crystal & system & theory & remark & shortest bond from adsorbate I to surface Ni [Å] & shortest bond from adsorbate Si to surface Ni [Å] & shortest bond from adsorbate Si to surface Si [Å] & longest I-Si bond length within the adsorbate [Å] & Si-H bond length within the adsorbate [Å] \\
\hline
SiHI2 on the Ni-terminated (100) surface of δ-Ni2Si (axes b < a < c) bearing 5.7 CO species per nm² & 1.05 nm² cell & rev-vdW-DF2 & the layer rearranges into a higher form than its reference, and a lower one may exist & 2.57 & 2.29 & 2.93 & 2.67 & 1.49 \\